Calculated properties

With PW91, we obtain for AlB3P4 [P-43m, cubic] ([111] axis strained uniaxially by +4.5%) an electron effective mass of 0.35 m0.

As measured, GaN (wurtzite) has an electron mass of 0.2 m_e (Gamma valley). Calculations on GaN [P-6m2] with rev-vdW-DF2 yield an electron effective mass of 0.17 m0.

With DFT-r2SCAN, we obtain for CsRbAgAsCl6 [F-43m, cubic] (using the CsRbAgSbCl6 cell parameters) an electron effective mass of 0.35 m0.

With rVV10, we obtain for beta-magnesium chloride (+1% (0001) biaxial strain) an electron effective mass of 0.36 m0.

Calculations on MgCdTe2 [R3m] (-1% biaxial strain in the (0001) plane) with DFT-PBE yield an electron effective mass of 0.12 m0.

With r²SCAN+D3(BJ), we obtain for BiCl3 [P63/m] an electron effective mass of 0.78 m0.

With RPBE, we obtain for an ultrathin sheet of Ga2SeS (+0.5% in-plane biaxial strain) an electron effective mass of 0.19 m0.

Calculations on Ga2AlN3 [P63mc, hexagonal] (sheared by +3.38% between the [0001] and [11-20] axes) with PBE+D4 yield an electron effective mass of 0.22 m0.

Calculations on SnHfO4 [I41/a] with revTPSS yield an electron effective mass of 0.36 m0.

Calculations on Ba3SrTa2O9 [P-3m1, trigonal] (-0.8% (11-20) biaxial strain) with DFT-r2SCAN yield an electron effective mass of 0.71 m0.

Calculations on In3AlO6 [R3, rhombohedral] with RPBE yield an electron effective mass of 0.20 m0.

Calculations on an ultrathin sheet of Mo4Se7S (+2% in-plane biaxial strain) with GFN1-xTB (tight binding) yield an electron effective mass of 0.57 m0.

In the lab, unstrained BP (zincblende, F-43m) shows an electron mass of 0.67 m_e (300 K). Calculations on boron phosphide [P-6m2, hexagonal] (ε_biax = +2% in the (0001) plane, all other strains zero) with LDA (VWN) yield an electron effective mass of 0.33 m0.

Calculations on HfSn3O8 [I-42m, tetragonal] (under 7.5 GPa) with r²SCAN+rVV10 yield an electron effective mass of 0.26 m0.

Calculations on ScInN2 [R-3m, rhombohedral] with DFT-r2SCAN yield an electron effective mass of 0.47 m0.

Calculations on ScAlN2 [R-3m, rhombohedral] ([11-20] axis strained uniaxially by +1%) with rSCAN (remark: doubtful) yield an electron effective mass of 0.39 m0.